Calculated properties

crystal & space group & case & theory & remark & result & lab value \\
\hline
Cu2NiSn & P21/m & (010) surface, 4.3 Å film & DFT-r2SCAN & - & E_vac − E_F 4.60 eV & - \\
HgCd₃S₄ & Cm & - & r2SCAN+D4 & - & directionally averaged hole effective mass (harmonic mean) 0.315 m₀ & - \\
fluorite-type CoSi₂ & Fm3̄m & gallium dopant on a silicon site, 1 out of 16 & DFT-PBEsol & - & lattice parameter a 5.347 Å; mean dopant–neighbour distance over the 4 closest atoms 2.369 Å; relative change in mean atomic volume 1.141 % & - \\
Ti₂NiMnO₆ & R3 & gold dopant on a nickel site, 1 out of 4 & DFT-PBE & - & substitution energy 2.60 eV & - \\
NbTaO₅ & Pm & neutral native tantalum interstitial, 28-atom simulation cell, with respect to the elemental phases & DFT-PBEsol & - & energy of formation 1.53 eV & - \\
(100) ThCr2Si2-type Pd₂BaAs₂ surface & I4/mmm & thickness t = 6.7 Å & DFT-PBEsol & - & average nearest-neighbor distance 2.647 Å; height difference between the highest and lowest nuclei in the film 4.601 Å; shortest interatomic contact 2.450 Å & - \\
LiSbSeS & Pm & - & DFT-r2SCAN & doubtful: the cell and its end members may not have kept one structure & mixing energy relative to LiSbS₂ and LiSbSe₂ in the P21/m structure 9.282 meV/atom & - \\
Hf₃Si₃N₈ & R3 & neutral nitrogen-site vacancy (next to 3 Si), 28 atoms/cell & DFT-PBEsol & - & total magnetic moment per cell 0.947 Bohr magnetons; maximum site-projected spin moment 0.162 Bohr magnetons & - \\
(100) CdBaSbF surface & P4/nmm & thickness t = 4.6 Å & r2SCAN+D3(BJ) & - & ionization potential (IP) 3.85 eV & - \\
AlGaN₂ & C222 & lead dopant on an aluminum site, biaxial ε_∥ = -0.5% in (110) ({100} in cubic indices), 1/8 substitution & DFT-PBE & - & lattice parameter a 4.458 Å; b 4.632 Å; c-axis length 4.440 Å; mean dopant–neighbour distance over the 4 closest atoms 2.254 Å; relative change in mean atomic volume 2.866 % & - \\
Pt₄CuCa & Cmmm & - & DFT-PBEsol & - & heat of formation -0.45 eV atom⁻¹ & - \\
(112̄0) AlGaInSb₃ surface & P3m1 & thickness t = 4.5 Å & DFT-PBE & - & electron affinity χ 3.78 eV & - \\
Pb2ZrTiO6 & P4mm & P substituting for O (next to 1 Zr), 16.7% P & DFT-PBEsol & doubtful & total magnetic moment per cell 0.203 Bohr magnetons; maximum site-projected spin moment 0.073 Bohr magnetons & - \\
LiNiAl2 & Fm-3m & neutral Li vacancy, 32-atom cell & DFT-PBE & - & N(E) within ~0.4 eV of E_F 0.274 states/eV per atom & - \\
(010) cotunnite-type PbF₂ surface & - & thickness t = 3.9 Å & DFT-PBEsol & - & γ_surf 0.20 J m⁻² & - \\
SnAl₄SiO₁₀ & Amm2 & - & MACE-MPA-0 (machine-learned potential) & - & transverse acoustic velocity v_T in polycrystalline form 4.703 km/s; elastic Debye temperature θ_D 716.5 K & - \\
Hf₅ZrN₆ & C2/m & - & SCAN & - & atomic volume 11.5 Å³ per atom & - \\
GeSi3 & C2/m & - & PET-MAD-S 1.6 (machine-learned potential) & - & atomic volume 20.8 Å³ per atom & - \\
Al₂GaIn₂Sb₅ & Cm & - & DFT-PBEsol & - & calculated largest spacing between adjacent energy levels near the Fermi level 0.286 eV; calculated ε(lowest unoccupied) − ε(highest occupied) 0.286 eV & - \\
Ge₂SiN₄ & Pm & aluminum dopant on a germanium site (site 3 of 4), 1 out of 12 & PBEsol+D3 & doubtful: the moment doesn't fit the electron count, so bands are partly filled on this k-mesh & total magnetic moment per cell 0.777 Bohr magnetons; maximum site-projected spin moment 0.157 Bohr magnetons & - \\
TiZrBa₂O₆ & P4mm & - & MACE-MPA-0 (machine-learned potential) & - & atomic volume 14.5 Å³ per atom & - \\
Nb₂Y₅LaO₁₄ & C2/m & - & WC & doubtful: it includes the strain energy of another functional's geometry & heat of formation -3.50 eV atom⁻¹ & - \\
NbMo & Cmmm & (100) surface, 9.7 Å film & DFT-PBE & - & average nearest-neighbor distance 2.706 Å; height difference between the highest and lowest nuclei in the film 7.988 Å; shortest interatomic contact 2.644 Å & - \\
Sr2AsH & P4/mmm & neutral As vacancy, 32-atom cell, from the pure elements & SevenNet-0 (machine-learned potential) & - & energy of formation 2.58 eV & - \\
WNbSe₃Te & Pm & phosphorus dopant on a selenium site (site 4 of 6), 8.33% P substitution & r2SCAN+rVV10 & - & N(E) within ~0.4 eV of E_F 0.384 states/eV per atom & - \\
(001) SnGeO₄ surface & P4̄2₁m & thickness t = 6.1 Å & MACE-MPA-0 (machine-learned potential) & - & γ_surf 0.90 J m⁻² & - \\
(112̄0) 2H-GaP surface & - & thickness t = 9.6 Å & DFT-PBE & - & electron affinity χ 3.78 eV & GaP (cubic, F-43m): electron affinity = 4 eV \\
(110) ZrHfC₂ surface & P4/mmm & thickness t = 7.0 Å & DFT-PBE & - & E_vac − E_F 3.83 eV & - \\
Mg₂SiO₄ & Fd3̄m & neutral silicon-site vacancy, 56 atoms/cell & DFT-PBE & - & total magnetic moment per cell 4 Bohr magnetons; maximum site-projected spin moment 0.619 Bohr magnetons & - \\
(110) GeAlAsSe surface & P4/mmm & thickness t = 5.5 Å & DFT-PBE & - & average nearest-neighbor distance 2.566 Å; height difference between the highest and lowest nuclei in the film 3.200 Å; shortest interatomic contact 2.523 Å & - \\
GaAlIn₂O₆ & Pm & - & DFT-r2SCAN & - & atomic volume 11.2 Å³ per atom & - \\
GaScMgO₄ & R3m & lead dopant on a gallium site, 1 out of 4 & DFT-PBEsol & - & calculated largest spacing between adjacent energy levels near the Fermi level 1.612 eV; calculated ε(lowest unoccupied) − ε(highest occupied) 0.000 eV & - \\